HSE06+D3(BJ) run on HfSeS in P2/m (remark: doubtful: it includes the strain energy of another functional's geometry) finished: energy of mixing from HfS2 and HfSe2 in the P-3m1 structure = 4.365 meV/atom